DFT results

SnSi7Ge8 (space group Pmm2) by HSE06 → theoretical maximum gap around the Fermi energy 0.859 eV, theoretical gap between the highest occupied and lowest unoccupied levels 0.859 eV
Ti₃Pd₂PtIn₃ (space group P6̄2m, #189) by r2SCAN → ρ_calc 9.403 g/cm3, average nearest-neighbor distance 2.764 angstrom, lattice parameter along the a axis 7.633 angstrom, c-axis length 3.136 angstrom, avg. distance from Pd to its 11 NNs 2.874 angstrom, avg. distance from Pt to its 11 NNs 2.840 angstrom
Nb₅S₂ (110) (space group I4/mmm, #139), 9.5 Å thick by HSE06 (remark: doubtful: it includes the strain energy of another functional's geometry) → surface formation energy 1.57 J m⁻²
PdNi₂Zn₃ (110) (space group P4/mmm, #123), 5.9 Å thick by r2SCAN → average nearest-neighbor distance 2.462 angstrom, film thickness t from the outermost nuclear positions 4.098 angstrom, separation of the closest pair of atoms 2.355 angstrom
Al₃GaTe₁₀ (space group P1, #1) by LDA → hole effective mass (harmonic mean over directions) 0.540 m_e
Mg₂OS (space group Pmmn, #59), phosphorus-on-sulfur substitution, 1 of 8 replaced by r2SCAN → total spin moment per cell 1 Bohr magnetons, highest spin moment of any atom 0.436 Bohr magnetons
LaRuGe (100) (space group P4/nmm, #129), 12.9 Å thick by HISS → workfunction 3.16 eV
PdNi₂Sn (space group P4/mmm, #123), silver-on-palladium substitution, 1 of 8 replaced by PBEsol → substitution energy 0.89 eV
MnP-type tungsten monophosphide, boron-on-phosphorus substitution, 1 of 16 replaced by r2SCAN → lattice parameter along the a axis 5.687 angstrom, length of lattice vector b 3.257 angstrom, c-axis length 6.207 angstrom, avg. dopant–NN distance (8 neighbors) 2.512 angstrom, ΔV/V (per-atom volumes) -1.143 %
ZnHg₄SeTe₄ (space group P1, #1) by Stillinger-Weber (force field) → transverse wave speed cT in a polycrystalline solid 1.449 km/s, elastic Debye temperature θD 153.7 K
Mg₃Pd₄In₂ (space group P3̄m1, #164), neutral magnesium antisite on the indium site, 36-atom simulation cell by HSE06 → D(E) averaged from about 0.4 eV below to about 0.4 eV above EF 0.310 states/eV per atom
FeNi₄ (space group C2/m, #12) by PBEsol → formation enthalpy -0.03 eV per atom
CaScB₄ (112̄0) (space group P6/mmm, #191), 7.9 Å thick by HSE06 → theoretical band-gap energy 0.00 eV
V₅Au (space group Cmmm, #65), neutral gold antisite on the vanadium site (site 2 of 3), 24-atom simulation cell by HSE12s → D(E) averaged from about 0.4 eV below to about 0.4 eV above EF 0.727 states/eV per atom
TiNi₂Si₃ (space group I4/mmm, #139), copper-on-nickel substitution (5-fold site), 1 of 16 replaced by r2SCAN+rVV10 (remark: doubtful: it includes the strain energy of another functional's geometry) → substitution energy 1.54 eV
Nb₅Mo₄ (110) (space group I4/mmm, #139), 13.6 Å thick by PET-MAD-S 1.6 (machine-learned potential) → surface formation energy 2.44 J m⁻²
Sc₃PdAl₃Si₂ (space group P31m, #157), arsenic-on-silicon substitution, 1 of 6 replaced by r2SCAN+rVV10 → substitution energy -0.38 eV
MgSn7O8 (space group I4mm), Al substituting for Sn (site 4 of 7), 1 in 14 by TM (remark: doubtful: it includes the strain energy of another functional's geometry) → substitution energy -1.12 eV
CuAl₅ (101) (space group P4/mmm, #123), 5.4 Å thick by HSE06 → workfunction 4.22 eV
barium bismuth oxide (space group R3, #146), lead-on-bismuth substitution (site 2 of 2), 1 of 8 replaced by PBEsol → theoretical maximum gap around the Fermi energy 1.299 eV, theoretical gap between the highest occupied and lowest unoccupied levels 0.000 eV
Cd₆S₂SeTe₃ (space group Cm, #8) by r2SCAN → CBM effective mass 0.10 m_e
Pd₉AuSn₂ (space group P4/mmm, #123), neutral gold antisite on the tin site, 24-atom host supercell, chemical potentials taken from the elemental phases by PBEsol → defect formation enthalpy ΔHf 1.75 eV
GaAl₅N₃As₃ (space group P1, #1), neutral aluminum-site vacancy (next to 5 As), 24-atom simulation cell by PBEsol → D(E) averaged from about 0.4 eV below to about 0.4 eV above EF 0.201 states/eV per atom
NbW₃Mo₂ (110) (space group Imma, #74), 8.1 Å thick by rev-vdW-DF2 → D(E) averaged from about 0.2 eV below to about 0.2 eV above EF 0.783 states/eV per atom
Co₈Ni (space group I4/mmm, #139), neutral nickel antisite on the cobalt site (next to 10 Co and 2 Ni), 27-atom simulation cell by r2SCAN → D(E) averaged from about 0.4 eV below to about 0.4 eV above EF 0.858 states/eV per atom, spin polarization near EF -67.74 %, total spin moment per cell 45.92 Bohr magnetons, highest spin moment of any atom 1.966 Bohr magnetons
Y₂Mo₂Ge₂C, (100) slab, thickness: approx. 9 Å, indexing: ordered cell, substitution: Cr for outermost Mo by r2SCAN (remark: doubtful) → workfunction 3.56 eV
In₆GaN₇ (space group R3̄, #148), titanium-on-indium substitution, 1 of 12 replaced by WC (remark: doubtful: it includes the strain energy of another functional's geometry) → substitution energy -3.06 eV
Al₄B₃P₃As₄ (space group R3m, #160) by RS-DDH → theoretical maximum gap around the Fermi energy 1.193 eV, theoretical gap between the highest occupied and lowest unoccupied levels 1.193 eV
Cr3Si (space group Pm-3n), Nb substituting for Cr, 1 in 24 by r2SCAN → lattice parameter along the a axis 4.510 angstrom, avg. dopant–NN distance (14 neighbors) 2.662 angstrom, ΔV/V (per-atom volumes) 2.045 %
orthorhombic beryllium silicon nitride (010) (space group Pna2₁, #33), 8.6 Å thick by r2SCAN → ionization potential (IP) 6.54 eV
InSb₅Te₉ (space group P1, #1), neutral antimony self-interstitial, 30-atom simulation cell by r2SCAN+D3(BJ) → maximum host-atom displacement 0.367 angstrom
In3Al2Sb5 (space group I-4m2), (100) surface, 6.8 Å film by r2SCAN → ionization potential (IP) 4.85 eV